Simulation summary

## ZnGa2GeN4 (I-42m), (101) surface, ending in half a plane of Zn over N, from the bulk band edges
r²SCAN results
electron affinity: 3.9 eV

## Mg2Ti3O8 (P63mc), Cl replacing O (Cl_{O}), 6c site (0.16, 0.84, 0.27)
r2SCAN with HSE06 band edges results
remark: further charges may be stable
emission FWHM at 300 K for hole capture in charge state 0: 0.58 eV

## K2Mg(CO3)2·4H2O (P21/c), (10-1) surface, ending in H over H, O2H2, O and KC, from the bulk band edges
HSE results
VBM depth below vacuum: 6.5 eV

## (1 0 0) K3La(AsO4)2 surface (P21), K-terminated, with O beneath, from the bulk band edges
HSE results
electron affinity: 0.2 eV

## Ca2PtSnO6 (P21/c), Li replacing Ca (Li_{Ca}), under the most favorable growth conditions for the defect
r2SCAN with HSE06 band edges results
remark: further charges may be stable
formation energy for EF in the middle of the band gap: 0.89 eV

## KTaP2O6(P2O7) (P212121), native K interstitial (K_{i})
r2SCAN with HSE06 band edges results
remark: further charges may be stable
transition level ε(+/0) measured from the VBM: 4.06 eV
transition level ε(+/0) measured down from the CBM: 1.37 eV

## (0 0 1) Sc4Cu3Ag surface (P4/mmm), Sc-terminated, with Cu, Sc, Cu, Sc and Cu beneath
r²SCAN results
work function φ: 3.4 eV

## Na3AlH6 (P21/c), (10-1) surface, ending in H over H, H and Na3Al, from the bulk band edges
r²SCAN results
electron affinity: 1.8 eV

## β-silicon nitride, interstitial Sn (Sn_{i}) diffusion, q = 0
r²SCAN results
remark: this method missed its lab check
activation energy for migration along [0 0 1]: 0.10 eV

## θ-aluminum oxide, vacancy-mediated Ca diffusion on the Al sublattice, q = -4
HSE results
remark: r2SCAN's barrier changed by +0.33 eV from the smaller supercell to the larger, so it may not be converged in the cell's size
migration barrier Em in the [0 1 0] direction: 3.05 eV
maximum E_saddle among steps that move the dopant: 2.29 eV

## monoclinic HfO2 (P21/c), Lu on Hf's site next to Mg on Hf's site
PBE0 results
remark: the host may rearrange around Lu_Hf–Mg_Hf(+1); the host may rearrange around Lu_Hf–Mg_Hf(0)
transition level ε(+/0) measured from the VBM: 0.73 eV

## (1 0 0) melilite-type Ba2CoSi2O7 surface, O-terminated, with Ba beneath, from the bulk band edges
r2SCAN+U results
electron affinity: 1.6 eV

## LiVO2(TeO3) (P212121), O vacancy, site 4a at 0.18 0.68 0.08
r2SCAN with HSE06 band edges results
remark: further charges may be stable
no. of unpaired electrons for defect charge +2: 0.00
no. of unpaired electrons for defect charge +1: 1
no. of unpaired electrons for defect charge 0: 0.00

## CaZn3O4 (Cm), Er replacing Ca (Er_{Ca}), under the most favorable growth conditions for the defect
r2SCAN with HSE06 band edges results
formation energy for EF in the middle of the band gap: -1.12 eV

## Y3CuO6 (P-1), Cu-on-Y antisite defect (Cu_{Y}), Wyckoff site 2i, x = 0.39, y = 0.47, z = 0.73
HSE results
transition level ε(0/-) measured from the VBM: 1.21 eV
transition level ε(0/-) measured down from the CBM: 1.05 eV

## rock-salt barium sulphide, S vacancy (v_{S}) diffusion, q = +2
HSE results
remark: not checked against measurements
E_mig for a single NN jump of 4.54 Å: 1.48 eV

## defect chalcopyrite CdAl2Te4, missing Al atom (v_{Al}), 2b site (0, 0, 0.5), under growth conditions most favorable to the defect
r2SCAN+rVV10 with HSE06 band edges results
remark: further charges may be stable
defect formation energy of the +3 charge state for EF at the valence band edge: 0.98 eV
defect formation energy of the +2 charge state for EF at the valence band edge: 1.30 eV
defect formation energy of the +1 charge state for EF at the valence band edge: 1.83 eV
defect formation energy of the 0 charge state for EF at the valence band edge: 2.36 eV
defect formation energy of the -1 charge state for EF at the valence band edge: 2.93 eV
defect formation energy of the -2 charge state for EF at the valence band edge: 4.16 eV

## FeWCl5 (C2/c)
r2SCAN+U+rVV10 results
E_exf: 13.1 meV Å⁻²
exfoliation energy: 52 meV atom⁻¹
ionization potential (IP) of the isolated layer: 6.92 eV

## LaAlO3 (R-3c), As migration by the interstitial mechanism, rhombohedral, charge -1
r²SCAN results
remark: r2SCAN's barrier changed by -0.35 eV from the smaller supercell to the larger, so it may not be converged in the cell's size
3D migration barrier: 0.96 eV

## (1 1 1) CeFe2Al10 surface (Cmcm), Al-terminated, with Al and Al beneath
r²SCAN results
work function φ: 4.4 eV

## LuNi4B (P6/mmm), dilute O solute on B's site
r²SCAN results
solution energy referenced to the solute chemical potential at saturation: 4.62 eV
volume change: 0.6 Å³ per solute atom

## Cu2BeSnS4 (I-42m), N on S's site, in the growth that favours it most
r2SCAN with HSE06 band edges results
formation energy for EF in the middle of the band gap: 2.06 eV

## CoNi5 (C2/m), (001) surface, ending in half a plane of Ni over Ni, Ni and Co
r²SCAN results
sphere-integrated magnetic moment of the topmost nickel atoms: 0.87 Bohr magnetons
sphere-integrated magnetic moment of the topmost cobalt atoms: 2.03 Bohr magnetons

## La3ZnAlS7 (P63), Cr replacing Zn (Cr_{Zn})
r2SCAN with HSE06 band edges results
remark: further charges may be stable
E_ZPL (hole capture, initial charge -1): 2.14 eV
Franck–Condon shift for hole capture at charge -1: 0.72 eV
mean phonon energy of the q → q + 1 hole-capture transition with q = -1: 19 meV
lower bound on the Huang–Rhys factor S for hole capture in charge state -1: 37.7
classical hole capture barrier (q = -1): 0.70 eV
luminescence band maximum for radiative capture of a hole by the defect with charge -1: 1.42 eV